First-principles data

According to r2SCAN, the Al-containing symmetric tilt CSL boundary Σ13 (320)[001] in fcc-Cu (solute in place of Cu, solute density per area 4.34 nm⁻²) has a minimum Al-Cu internuclear distance of 2.67 angstrom, a Bader-analysis charge state of the aluminum solute (negative = electrons gained) of 1.35 e and an expansion normal to the boundary relative to the clean boundary of 0.08 angstrom.